crystal & symmetry & system & theory & remark & result \\
\hline
solid Cu2(C7H12N3)2 (C7H12N3 has SMILES C1CN=C2[N-]CCCN2C1) & - & molecular crystal, space group P21/c, 2 formula units per primitive cell & rev-vdW-DF2 & - & average Cu–N bond length 1.862 Å; mean bridged Cu-Cu distance 2.444 Å; shortest intermolecular hydrogen–hydrogen contact distance 2.16 Å; shortest intermolecular d(C···H) 2.76 Å; shortest intermolecular d(N···H) 2.84 Å; shortest intermolecular d(Cu···C) 3.54 Å \\
Si substituting for one Ru atom at a depth of 2.3 Å in Ru(10-11) & - & - & RPBE on rescaled rev-vdW-DF2 geometries & the same calculation in rev-vdW-DF2 missed its lab check on pure metals & E_f(Si_Ru) with respect to solid Si and Ru -0.37 eV; solute segregation energy (zero at the corresponding site 4.4 Å deep, negative where this site is more stable) 0.04 eV \\
α-cristobalite SiO2(101) surface with a single-silanol density of 4.9 nm⁻² & - & reaction O-H* + Si(nPr)(OMe)3 → O-Si(OMe)3* + C3H8 (first ligand exchange), 1.63 nm² cell & transition-state theory on r²SCAN+rVV10 & this method missed its lab check on barriers; a higher saddle may lie on the way & log k (base 10, s⁻¹) referenced to the adsorbed state, T = 100 °C -13.9; log k (base 10, s⁻¹) referenced to the adsorbed state, T = 200 °C -8.4; log k (base 10, s⁻¹) referenced to the adsorbed state, T = 300 °C -4.8; log k (base 10, s⁻¹) referenced to the adsorbed state, T = 400 °C -2.3 \\
Ge(100)-(2×1), with one H on each dimer atom & - & Mo atom (in ClMoO2; bonded to 2 O and Cl, and to Ge of the surface) of the adsorbed product of the step Ge-H* + MoO2Cl2 → Ge-MoO2Cl* + HCl, coverage 0.78 per nm² & PBEsol ΔSCF on r²SCAN+rVV10 geometries & its lab check passed, but had no case like this; its calibration, in a metal, may not carry over; the product may have lower forms; less sure, as electrons probably drifted into a level that the hole pulls down; less sure for a transition metal in a compound & Mo 3d5/2 core ionization energy (relative to the vacuum level of the surface with no adsorbate, calibrated using one experimental peak) 234.85 eV \\
elementary step CHNH2* + * → CHNH* + H* on Mo(110) & - & - & harmonic transition-state theory on optB88-vdW//rev-vdW-DF2 & the same calculation in rev-vdW-DF2 missed its lab check on barriers & log10 kf(200 °C) in s⁻¹ 6.8; log10 kf(300 °C) in s⁻¹ 8.0; log10 kf(400 °C) in s⁻¹ 8.8; log10 of the reverse rate constant in s⁻¹ at 300 °C, per site at unit coverages -3.1 \\
atomic oxygen adsorbed on Si-terminated Mo3Si(110) & - & - & rev-vdW-DF2 & - & adsorbate net charge from Bader charge analysis -1.35 e; ΔΦ upon adsorption (1 adsorbate per 1.35 nm²) 0.10 eV; highest harmonic vibrational frequency of the adsorbate 597 cm⁻¹ \\
polar orthorhombic (Pca21) ZrO2 with Ti on 12.5% of the cation sites & - & (111) film at +2% biaxial strain, one quasi-random Zr28Ti4O64 cell, single domain, axis 1 the long one and 3 along the polarization as counted from fluorite & r²SCAN+rVV10 & not checked against measurements; the polar phase is strongly distorted & d33,f along the film normal -2.25 pm/V \\
polar orthorhombic (Pca21) ZrO2 with Y on 3.12% of the cation sites and F on 1.56% of the anion sites & - & stress-free, one quasi-random Zr31YO63F cell & HSE06 & not checked against measurements & polycrystalline bulk modulus in the Hill approximation 206 GPa; polycrystalline shear modulus in the Hill approximation 107 GPa \\
cyclo[CH2CH2CH2CHCH](ads) on Al3Sc(111), Al/Sc-terminated & - & - & r²SCAN+rVV10//rev-vdW-DF2 & the same calculation in rev-vdW-DF2 missed its lab check & adsorbate binding energy (negative = attractive) -0.96 eV; formation energy with CH4(g) and H2(g) as reference states 4.46 eV \\
monoclinic HfO2 & P21/c & nearest-neighbor V_Hf–H_i pair, charge -1, at a 3-fold site of O, C1 symmetry & PBEsol at r²SCAN's lattice & the structure may be metastable in r2SCAN; the structure changed as it relaxed & length of the defect's H-O bond 0.986 Å; d(H···O) from the defect H to the closest acceptor it faces 2.208 Å; oxygen–oxygen bond distance in the defect centre 1.457 Å \\
N_O in amorphous In-Ga-Zn-O (In:Ga:Zn = 1:1:4) & - & charge 0, with N bonded to Ga at 1.87 Å, Zn at 1.89 Å, Zn at 1.93 Å & r²SCAN & a learned potential made the glass & Bader effective charge of that N -1.15 e \\
Pd2Si & P-62m & 0.2 at.% excess Si & PBEsol + dilute-defect thermodynamics & the same calculation in r2SCAN missed its lab check on diffusion in compounds; a lower path may exist; may not be converged with the cell's size; the crystal distorts easily, so it may depend on the cell & effective activation energy for diffusion in the basal plane via the Pd antisite-vacancy pair at 300 °C (formation + migration) 7.13 eV \\